DD-PBE0 + transition-state theory with r2SCAN prefactors predicts that H_i in a-Ga-Zn-O (Ga:Zn = 2:1) (realization no. 4 of the 168-atom cell) (remark: a learned potential made the glass; the activation energy is too high, to judge by measurements) has a log10 D (cm²/s) at 100 °C, q = +1 of -19.9, a log10 D (cm²/s) at 200 °C, q = +1 of -15.8, a log10 D (cm²/s) at 300 °C, q = +1 of -13.2 and a log10 D (cm²/s) at 400 °C, q = +1 of -11.3. a mean-field microkinetic model on optB88-vdW//rev-vdW-DF2 (worse than guessing on published processes) predicts that AB-type thermal ALD of Mo on Mo(110) (A = MoHCp(CO)3, B = HCHO) (doses: 10 Pa for 2 s then 100 Pa for 10 s, with 5 s purges) (remark: this model missed its lab check; the model has no sink for the precursor's carbon, so any that stays limits growth; saturation is unsure, as dense layers rebuild the surface; no growth of Mo, with solid C favoured; that may be false, as this functional puts deposition too far uphill) has a net Mo atom uptake per ALD cycle at 100 °C of 0.00 atoms/nm², a net Mo atom uptake per ALD cycle at 200 °C of 0.00 atoms/nm² and a net Mo atom uptake per ALD cycle at 300 °C of 0.00 atoms/nm². transition-state theory on optB88-vdW//r2SCAN+rVV10 predicts that the reaction O-H* + Ru(EtCp)2 → O-Ru(EtCp)* + EtCpH (Ru(EtCp)2 = bis(ethylcyclopentadienyl)ruthenium) at a full inhibitor layer of 3-hexyne (bound by hexyne + H* → C6H11*; 2.5 per nm²), less one molecule per cell, on a-HfO$_{2}$ (6.7 OH/nm²) (in-plane cell area 1.19 nm², pressure of the gas 10 Pa) (remark: not checked against measurements; from a constrained structure, not a true saddle; one patch of a glass that a learned potential made; with estimated vibrations) has a base-10 logarithm of the reactive sticking coefficient, 250 °C of -16.0. r2SCAN predicts that an O atom (bonded to 2 In and 2 Zn; 3.77 Å from the defect) at an O vacancy (charge +2; the missing O was bonded to 1 In and 3 Zn; nearest metals Zn at 1.9 Å, In at 2.6 Å, Zn at 2.7 Å, Zn at 2.7 Å and Zn at 3.1 Å) in amorphous In-Zn-O with In:Zn = 1:3 (remark: such values missed their lab check; a learned potential made the glass) has a ¹⁷O quadrupole coupling constant (C_Q) of 2.25 MHz and a η$_{Q}$ of 0.85. transition-state theory with Eckart tunneling on PBE0-D3(BJ)//ωB97X-D3(BJ) predicts that the oxidative addition reaction IrCl(CO)$_{3}$ + H$_{2}$ → IrH$_{2}$Cl(CO)$_{3}$ in the gas phase (remark: the same calculation in ωB97M-V missed its lab check on rates; may be far slower at low pressure) has a log10 k$_{HPL}$ at 100 °C (k in cm³/molecule/s) of -18.5, a log10 k$_{HPL}$ at 200 °C (k in cm³/molecule/s) of -17.0, a log10 k$_{HPL}$ at 300 °C (k in cm³/molecule/s) of -16.1 and a log10 k$_{HPL}$ at 400 °C (k in cm³/molecule/s) of -15.4. r2SCAN predicts that a single Si vacancy in the near-interface region of Si$_{4}$O$_{5}$N$_{2}$ on (001)-oriented Si (at a depth of 5.0 Å in the Si from interface 2, site bound to 4 Si, Fermi energy at the Si valence band edge, Si as reference state) (remark: one site in one model; the defect moves or rebonds away from this site; not checked against measurements) has an E$_{form}$(q = -1) of 2.97 eV. PBEsol + Boltzmann transport with a constant mean free path predicts that Li$_{9}$Al$_{4}$ (C2/m, monoclinic) (structure optimized with r2SCAN, axes chosen so that a > c > b) (remark: the same calculation in r2SCAN missed its lab check; a component's sign depends on the scattering that is assumed) has an ordinary Hall coefficient R$_{0}$ in the weak-field limit at 295 K, averaged over directions (negative for electron-like carriers) of -0.344 ×10⁻¹⁰ m³/C. DD-r2SCAN gives a Fe dopant on an Al site (Fe$_{Al}$) in sapphire (aluminum(III) oxide) (μ$_{tot}$(q = +1) = 2 μB, μ$_{tot}$(q = 0) = 3 μB, q = 0 in a metastable atomic configuration) (remark: a lower electronic state was found; such values missed their lab check) a vertical transition energy for radiative electron capture, initial charge state +1 of 6.11 eV, a vertical excitation energy from the defect level to the CBM, initial charge state 0 of 8.90 eV, a vertical optical emission energy, defect to valence band, charge 0 before capture of 1.25 eV and a vertical photoionisation energy for hole release from charge state +1 of 4.04 eV.